First-principles data

We ran DFT-r2SCAN on Pt_i in amorphous Si<sub>3</sub>N<sub>4</sub> (+2 charge state, Fermi level at the middle of the gap, averaged over supercells using the most stable site in each) (remark: not checked against measurements; a learned potential made the glass; the guest binds to a flaw of the glass in some cells) and found that its solution energy referenced to bulk Pt is 3.55 eV and its formation energy with μ_Pt set to the energy of an isolated Pt atom is -2.12 eV.

We ran PBEsol on rescaled r2SCAN geometries on bromine trapped by the nitrogen vacancy in orthorhombic molybdenum mononitride (MoN) (Pnma, orthorhombic) (Br coordination: 6 Mo + 8 N, incl. E<sub>f</sub> of the N vacancy, μ_Br from Br<sub>2</sub>(g), μ_N from elemental N) (remark: not checked against measurements; the defect's cell may have distorted, which slightly raises its energy) and found that its solution energy without ZPE correction is 6.22 eV and its solution energy including r2SCAN zero-point energy is 6.27 eV.

When Ca replacing Ru in cubic ruthenium monoaluminide (RuAl) (Pm-3m, cubic) is calculated with RPBE on r2SCAN geometries (remark: not checked against measurements), the heat of solution of calcium (references: bulk Ca and bulk Ru) is 2.42 eV.

We ran optB86b-vdW on r2SCAN geometries on interstitial Au in orthorhombic titanium monosilicide (TiSi) (Pnma, orthorhombic) (remark: not checked against measurements; it pushes an atom of Si off its site) and found that its solution energy of Au relative to bulk Au is 4.19 eV.

We ran optB86b-vdW on r2SCAN geometries on interstitial Na in tetragonal Nb<sub>4</sub>N<sub>3</sub> (I4/mmm, tetragonal) (remark: not checked against measurements) and found that its solution energy of Na relative to bulk Na is 7.32 eV.

We ran DFT-r2SCAN on interstitial Au in hexagonal Ta<sub>5</sub>N<sub>6</sub> (P6<sub>3</sub>/mcm, hexagonal) (remark: not checked against measurements; the ideal crystal is unstable in this method) and found that its solution energy of Au relative to bulk Au is 5.96 eV.

We ran r2SCAN+rVV10 on rescaled r2SCAN geometries on interstitial He in Ta (Im-3m) (most stable site, He next to 4 Ta, He taken from He gas) (remark: not checked against measurements) and found that its solution energy without ZPE correction is 3.36 eV and its solution energy including r2SCAN zero-point energy is 3.46 eV.

We ran optB86b-vdW on r2SCAN geometries on Li replacing vanadium in hexagonal vanadium(III) nitride (VN) (P-6m2, hexagonal) (Δμ<sub>i</sub> ≤ 0 and vacancy E<sub>f</sub> ≥ 0 as the only bounds on the rich limits, no limits from other compounds) (remark: not checked against measurements) and found that its Li impurity formation energy in the V-rich limit, referenced to bulk Li is 3.00 eV and its Li impurity formation energy in the N-rich limit, referenced to bulk Li is 0.27 eV.

We ran RPBE on r2SCAN geometries on W on Ni's site in Ni2Si (Pnma) (the lowest of the inequivalent sites) (remark: not checked against measurements) and found that its heat of solution of tungsten (references: bulk W and bulk Ni) is 1.36 eV.

We ran PBE0-D3(BJ) on r2SCAN+rVV10 geometries on one Ne atom in amorphous ZrSiO4 (at one cell's lowest site, centred 2.82 Å from the nearest atom of the undisturbed glass, closest contact Ne to O 2.83 Å) (remark: not checked against measurements; a learned potential made the glass) and found that its incorporation energy relative to the isolated gas species (negative if bound) is -0.06 eV.

We ran DFT-r2SCAN on interstitial Cr in W (Pm-3n) (remark: not checked against measurements) and found that its solution energy of Cr relative to bulk Cr is 6.04 eV.

We ran RPBE on r2SCAN geometries on Os replacing C in cubic zirconium(IV) carbide (ZrC) (Fm-3m, cubic) (Δμ<sub>i</sub> ≤ 0 and vacancy E<sub>f</sub> ≥ 0 as the only bounds on the rich limits, no limits from other compounds) (remark: not checked against measurements) and found that its Os impurity formation energy in the Zr-rich limit, referenced to bulk Os is 6.15 eV and its Os impurity formation energy in the C-rich limit, referenced to bulk Os is 7.02 eV.

When carbon trapped by the silicon vacancy in orthorhombic nickel monosilicide (NiSi) (Pnma, orthorhombic) (C coordinated by 5 Ni, vacancy formation energy included, C from CH<sub>4</sub> releasing H<sub>2</sub>, removed Si referenced to elemental Si) is calculated with DFT-r2SCAN (remark: not checked against measurements), the solution energy without ZPE correction is 4.68 eV and the heat of solution with zero-point correction is 4.09 eV.

When Pt replacing C in trigonal ditantalum carbide (Ta<sub>2</sub>C) (P-3m1, trigonal) (Δμ<sub>i</sub> ≤ 0 and vacancy E<sub>f</sub> ≥ 0 as the only bounds on the rich limits, no limits from other compounds) is calculated with DFT-r2SCAN (remark: not checked against measurements), the Pt impurity formation energy in the Ta-rich limit, referenced to bulk Pt is 4.42 eV and the Pt impurity formation energy in the C-rich limit, referenced to bulk Pt is 6.61 eV.

When Y_i in amorphous W<sub>64</sub>B<sub>20</sub>N<sub>16</sub> (relaxed from the largest voids, site-averaged) is calculated with RPBE on r2SCAN geometries (remark: not checked against measurements; a learned potential made the glass), the solution energy referenced to bulk Y is -0.44 eV.

When one CO molecule in amorphous GeS2 (at one cell's lowest site, centred 3.59 Å from the nearest atom of the undisturbed glass, closest contact O to S 3.32 Å) is calculated with PBE0-D3(BJ) on r2SCAN+rVV10 geometries (remark: not checked against measurements; a learned potential made the glass), the incorporation energy relative to the isolated gas species (negative if bound) is -0.30 eV.